{"formula": "wurtz-stannite AgCd2GaS4 (100)/tetragonal SnO2 (110)", "xc": "r2SCAN+rVV10 with HSE06 band edges", "valence offset (film less substrate) [eV]": 2.10, "conduction offset (film less substrate) [eV]": 1.47}
{"formula": "ferroelectric orthorhombic HfO2 (210)/rhombohedral RbHoSe2 (10-14)", "xc": "r2SCAN+rVV10 with HSE06 band edges", "remark": "4f levels left out", "valence offset (film less substrate) [eV]": -2.53, "conduction offset (film less substrate) [eV]": 0.942}
{"formula": "trigonal MgBr2 (0001)/trigonal BaMg2Sb2 (0001)", "xc": "r2SCAN+rVV10 with HSE06 band edges", "valence offset (film less substrate) [eV]": -4.05, "conduction offset (film less substrate) [eV]": 0.244}
{"formula": "tetragonal Ca4Sb2O (001)/cubic BeS (110)", "xc": "r2SCAN+rVV10 with HSE06 band edges", "valence offset (film less substrate) [eV]": 2.47, "conduction offset (film less substrate) [eV]": -0.245}
{"formula": "cubic BaO (100)/tetragonal Ga2AsP (100) [zincblende (110)], coincidence cell 2", "xc": "r2SCAN+rVV10 with HSE06 band edges", "valence offset (film less substrate) [eV]": -1.33, "conduction offset (film less substrate) [eV]": 0.133}
{"formula": "tetragonal InGaP2 (112) [zincblende (110)]/cubic ErNiSb (110)", "xc": "r2SCAN+rVV10 with HSE06 band edges", "remark": "4f levels left out", "valence offset (film less substrate) [eV]": -0.532, "conduction offset (film less substrate) [eV]": 0.852}
{"formula": "cubic NaBr (100)/hexagonal LiO (10-12)", "xc": "r2SCAN+rVV10 with HSE06 band edges", "valence offset (film less substrate) [eV]": -0.913, "conduction offset (film less substrate) [eV]": 0.0626}
{"formula": "cubic KCl (100)/trigonal Ge2Sb2Te5 (0001)", "xc": "r2SCAN+rVV10 with HSE06 band edges", "valence offset (film less substrate) [eV]": -2.70, "conduction offset (film less substrate) [eV]": 3.56}